Computed values

H4Rb2Zn(1 0 0) (Pnma, orthorhombic) (outermost layer Rb, subsurface H) was studied in r2SCAN, where its specific surface energy equals 0.30 J/m². Within r2SCAN, CZn3Zr3(1 1 0) (Fd-3m, cubic) (outermost layer half a layer of ZnC, subsurface 2 Zr) is found to have a specific surface energy of 1.98 J/m². Gd2GeO5(1 0 0) (Pnma, orthorhombic) (outermost layer Ge, subsurface O, half a layer of O, half a layer of O and Gd) was studied in r2SCAN, where its specific surface energy equals 1.54 J/m². Within r2SCAN+rVV10, m-gallium monotelluride(2 0 -1) (outermost layer Te, subsurface Te and Te) is found to have a specific surface energy of 0.13 J/m². B2Mo2Ta(1 0 0) (P4/mbm, tetragonal) (outermost layer Mo, subsurface B) was studied in r2SCAN, where its specific surface energy equals 3.06 J/m². The (010) surface of Ba2SiTe4 (P21/m) (ending in Te over Ba2SiTe2) was studied in r2SCAN+rVV10, where its specific surface energy equals 0.37 J/m². Pt2SbY5(1 0 1) (I4/mcm, tetragonal) (outermost layer half a layer of Y, subsurface Y and Pt) was studied in r2SCAN, where its specific surface energy equals 1.14 J/m². Within r2SCAN, a (1 0 1)-oriented surface of potassium orthogermanate (K4GeO4) (P-1, triclinic) (outermost layer K, subsurface K and 2 O) is found to have a specific surface energy of 0.33 J/m².